Simulation summary

Au5Cd in P-62m, on the lattice of Au5Zn / DFT (LDA) / mean density of states in a window of roughly ±0.2 eV centred on EF: 0.258 states/eV per atom
Ru₂PtNiN in P4/mmm, at 10 GPa / DFT (LDA) / mean density of states in a window of roughly ±0.2 eV centred on EF: 1.212 states/eV per atom
HgI in F4̄3m, at 0.5 GPa / r2SCAN+D4 / mean density of states in a window of roughly ±0.2 eV centred on EF: 0.800 states/eV per atom / mean Fermi speed: 3.689 10⁵ m/s / ΔH relative to I4/mmm: 427.7 meV per atom
MnFe₂Co₄Pt₂ in P3m1, -2% biaxial strain in the (0001) plane / DFT-PBEsol / mean density of states in a window of roughly ±0.2 eV centred on EF: 1.273 states/eV per atom / spin polarization P close to the Fermi level: -33.20 % / largest atomic spin magnetic moment: 2.633 μ_B / strain energy Es: -0.144 meV per atom / ⟨σ∥⟩ (tension positive): -3.319 GPa
ScRhSnAl4 in P4/mmm, -0.5% biaxial strain in the (100) plane / DFT-PBEsol / mean density of states in a window of roughly ±0.2 eV centred on EF: 0.338 states/eV per atom / strain energy Es: 0.625 meV per atom / ⟨σ∥⟩ (tension positive): -1.147 GPa
Mn in P6₃/mmc, at 15 GPa / DFT (LDA) / mean density of states in a window of roughly ±0.2 eV centred on EF: 1.286 states/eV per atom
HfPd₂In in P4/mmm, +0.75% uniaxial strain along [100] / DFT (LDA) / mean density of states in a window of roughly ±0.2 eV centred on EF: 0.507 states/eV per atom / mean Fermi speed: 4.056 10⁵ m/s / strain energy Es: 0.268 meV per atom / uniaxial normal stress (compression negative): 0.566 GPa
Ti4NiGaN2 in P-6m2, -0.5% uniaxial strain along [1-100] / BLYP / mean density of states in a window of roughly ±0.2 eV centred on EF: 0.750 states/eV per atom
MgTiAg₄ in Cmmm, +1.5% uniaxial strain along [100], other dimensions held / DFT-PBEsol / mean density of states in a window of roughly ±0.2 eV centred on EF: 0.495 states/eV per atom / strain energy Es: 2.504 meV per atom / uniaxial normal stress (compression negative): 3.009 GPa
Ti₂Nb₃Co₅ in P4/mmm / r2SCAN+rVV10 / mean density of states in a window of roughly ±0.2 eV centred on EF: 0.773 states/eV per atom
TaCoCu4 in F-43m / WC / mean density of states in a window of roughly ±0.2 eV centred on EF: 0.400 states/eV per atom
Ba3SrAu2O in C2/m, +1% uniaxial strain along [010] / optB86b-vdW / mean density of states in a window of roughly ±0.2 eV centred on EF: 0.759 states/eV per atom
ScFeC₂ in Amm2 / vdW-DF-C09 / mean density of states in a window of roughly ±0.2 eV centred on EF: 0.550 states/eV per atom / mean Fermi speed: 2.309 10⁵ m/s / spin polarization P close to the Fermi level: -25.84 % / largest atomic spin magnetic moment: 0.790 μ_B
Y₄AuAsSe₂ in P2/m, +1.6% uniaxial strain along [010], other dimensions held / DFT-PBEsol / mean density of states in a window of roughly ±0.2 eV centred on EF: 0.528 states/eV per atom / strain energy Es: 2.359 meV per atom / uniaxial normal stress (compression negative): 2.041 GPa
Ba₂FePbO₆ in Fm3̄m, at 12 GPa / LAK (remark: not the ground state) / mean density of states in a window of roughly ±0.2 eV centred on EF: 0.107 states/eV per atom / spin polarization P close to the Fermi level: 99.46 % / largest atomic spin magnetic moment: 3.473 μ_B
ordered IrGa₀.₂Al₀.₈ in P4/mmm, +1.5% shear strain between [110] and [001] / HSE12s / mean density of states in a window of roughly ±0.2 eV centred on EF: 0.181 states/eV per atom / strain energy Es: 1.289 meV per atom / shear stress: 2.069 GPa